Calculated properties

According to r2SCAN meta-GGA, Fe₂Co₄Zn₂C (I4/mmm) has a ratio of absorption cross-section to particle volume for a small sphere suspended in water at wavelengths of 400 to 700 nm of 16 μm²/μm³ and a ratio of absorption cross-section to particle volume for a small sphere suspended in water at wavelengths of 700 to 1350 nm of 5.4 μm²/μm³.
At the r2SCAN meta-GGA level, NiPd₃Te₂ (Ibam) shows a ratio of absorption cross-section to particle volume for a small sphere suspended in water at wavelengths of 400 to 700 nm of 22 μm²/μm³ and a ratio of absorption cross-section to particle volume for a small sphere suspended in water at wavelengths of 700 to 1350 nm of 6.5 μm²/μm³.
According to r2SCAN meta-GGA, Ni₂IrTe₄ (C2/m) has a ratio of absorption cross-section to particle volume for a small sphere suspended in water at wavelengths of 400 to 700 nm of 19 μm²/μm³ and a ratio of absorption cross-section to particle volume for a small sphere suspended in water at wavelengths of 700 to 1350 nm of 5.2 μm²/μm³.
At the r2SCAN meta-GGA level, Sc3RuZn8 (R3m) shows a ratio of absorption cross-section to particle volume for a small sphere suspended in water at wavelengths of 400 to 700 nm of 15 μm²/μm³ and a ratio of absorption cross-section to particle volume for a small sphere suspended in water at wavelengths of 700 to 1350 nm of 4.9 μm²/μm³.
According to r2SCAN meta-GGA, LiThAlSi2 (I-4m2) has a ratio of absorption cross-section to particle volume for a small sphere suspended in water at wavelengths of 400 to 700 nm of 14 μm²/μm³ and a ratio of absorption cross-section to particle volume for a small sphere suspended in water at wavelengths of 700 to 1350 nm of 3.6 μm²/μm³.
According to r2SCAN meta-GGA, Hf₆MoZn₅ (Cmmm) has a ratio of absorption cross-section to particle volume for a small sphere suspended in water at wavelengths of 400 to 700 nm of 11 μm²/μm³ and a ratio of absorption cross-section to particle volume for a small sphere suspended in water at wavelengths of 700 to 1350 nm of 3.7 μm²/μm³.
At the r2SCAN meta-GGA level, Nb2NiPd (P4/mmm) shows a ratio of absorption cross-section to particle volume for a small sphere suspended in water at wavelengths of 400 to 700 nm of 14 μm²/μm³ and a ratio of absorption cross-section to particle volume for a small sphere suspended in water at wavelengths of 700 to 1350 nm of 3.7 μm²/μm³.
At the r2SCAN meta-GGA level, CaRhGe (P4/nmm) shows a ratio of absorption cross-section to particle volume for a small sphere suspended in water at wavelengths of 400 to 700 nm of 19 μm²/μm³ and a ratio of absorption cross-section to particle volume for a small sphere suspended in water at wavelengths of 700 to 1350 nm of 7.0 μm²/μm³.
According to r2SCAN meta-GGA, Zr₅C₄N (R-3m) has a ratio of absorption cross-section to particle volume for a small sphere suspended in water at wavelengths of 400 to 700 nm of 13 μm²/μm³ and a ratio of absorption cross-section to particle volume for a small sphere suspended in water at wavelengths of 700 to 1350 nm of 8.5 μm²/μm³.
At the r2SCAN meta-GGA level, BaCu₂Ag (R-3m) shows a ratio of absorption cross-section to particle volume for a small sphere suspended in water at wavelengths of 400 to 700 nm of 26 μm²/μm³ and a ratio of absorption cross-section to particle volume for a small sphere suspended in water at wavelengths of 700 to 1350 nm of 6.6 μm²/μm³.
According to r2SCAN meta-GGA, Pt₅Ge (P-1) has a ratio of absorption cross-section to particle volume for a small sphere suspended in water at wavelengths of 400 to 700 nm of 15 μm²/μm³ and a ratio of absorption cross-section to particle volume for a small sphere suspended in water at wavelengths of 700 to 1350 nm of 3.8 μm²/μm³.
At the r2SCAN meta-GGA level, Ca₄AgAuN (Cmcm) shows a ratio of absorption cross-section to particle volume for a small sphere suspended in water at wavelengths of 400 to 700 nm of 33 μm²/μm³ and a ratio of absorption cross-section to particle volume for a small sphere suspended in water at wavelengths of 700 to 1350 nm of 8.0 μm²/μm³.
At the r2SCAN meta-GGA level, Sc₄ZrCo₅ (P4/mmm) shows a ratio of absorption cross-section to particle volume for a small sphere suspended in water at wavelengths of 400 to 700 nm of 11 μm²/μm³ and a ratio of absorption cross-section to particle volume for a small sphere suspended in water at wavelengths of 700 to 1350 nm of 7.1 μm²/μm³.
According to r2SCAN meta-GGA, ScRhGa (Pnma) has a ratio of absorption cross-section to particle volume for a small sphere suspended in water at wavelengths of 400 to 700 nm of 14 μm²/μm³ and a ratio of absorption cross-section to particle volume for a small sphere suspended in water at wavelengths of 700 to 1350 nm of 5.3 μm²/μm³.
At the r2SCAN meta-GGA level, Y₄NiIr₂ (R-3m) shows a ratio of absorption cross-section to particle volume for a small sphere suspended in water at wavelengths of 400 to 700 nm of 21 μm²/μm³ and a ratio of absorption cross-section to particle volume for a small sphere suspended in water at wavelengths of 700 to 1350 nm of 6.4 μm²/μm³.
According to r2SCAN meta-GGA, HfZr₃Sn₂N₂ (P3m1) has a ratio of absorption cross-section to particle volume for a small sphere suspended in water at wavelengths of 400 to 700 nm of 15 μm²/μm³ and a ratio of absorption cross-section to particle volume for a small sphere suspended in water at wavelengths of 700 to 1350 nm of 5.7 μm²/μm³.
According to r2SCAN meta-GGA, Ti₂CTe (P6₃/mmc) has a ratio of absorption cross-section to particle volume for a small sphere suspended in water at wavelengths of 400 to 700 nm of 16 μm²/μm³ and a ratio of absorption cross-section to particle volume for a small sphere suspended in water at wavelengths of 700 to 1350 nm of 6.6 μm²/μm³.
According to r2SCAN meta-GGA, Ca₄In₃Ge (Pmm2) has a ratio of absorption cross-section to particle volume for a small sphere suspended in water at wavelengths of 400 to 700 nm of 22 μm²/μm³ and a ratio of absorption cross-section to particle volume for a small sphere suspended in water at wavelengths of 700 to 1350 nm of 6.2 μm²/μm³.
At the r2SCAN meta-GGA level, Ca2Al3 (Fdd2) shows a ratio of absorption cross-section to particle volume for a small sphere suspended in water at wavelengths of 400 to 700 nm of 19 μm²/μm³ and a ratio of absorption cross-section to particle volume for a small sphere suspended in water at wavelengths of 700 to 1350 nm of 4.1 μm²/μm³.
At the r²SCAN+rVV10 level, Ba₃YTe₄ (Cmmm) shows a ratio of absorption cross-section to particle volume for a small sphere suspended in water at wavelengths of 400 to 700 nm of 2.5 μm²/μm³ and a ratio of absorption cross-section to particle volume for a small sphere suspended in water at wavelengths of 700 to 1350 nm of 11 μm²/μm³.
According to r2SCAN meta-GGA, ScMgPt₅Si₂ (P4/mmm) has a ratio of absorption cross-section to particle volume for a small sphere suspended in water at wavelengths of 400 to 700 nm of 17 μm²/μm³ and a ratio of absorption cross-section to particle volume for a small sphere suspended in water at wavelengths of 700 to 1350 nm of 3.2 μm²/μm³.
At the r2SCAN meta-GGA level, WCr₃ (P4/mmm) shows a ratio of absorption cross-section to particle volume for a small sphere suspended in water at wavelengths of 400 to 700 nm of 7.0 μm²/μm³ and a ratio of absorption cross-section to particle volume for a small sphere suspended in water at wavelengths of 700 to 1350 nm of 2.2 μm²/μm³.
At the r²SCAN+rVV10 level, InGaBi (I4mm) shows a ratio of absorption cross-section to particle volume for a small sphere suspended in water at wavelengths of 400 to 700 nm of 4.7 μm²/μm³ and a ratio of absorption cross-section to particle volume for a small sphere suspended in water at wavelengths of 700 to 1350 nm of 1.7 μm²/μm³.
At the r2SCAN meta-GGA level, Sc₃Ir₂Pt (P4/mmm) shows a ratio of absorption cross-section to particle volume for a small sphere suspended in water at wavelengths of 400 to 700 nm of 25 μm²/μm³ and a ratio of absorption cross-section to particle volume for a small sphere suspended in water at wavelengths of 700 to 1350 nm of 4.0 μm²/μm³.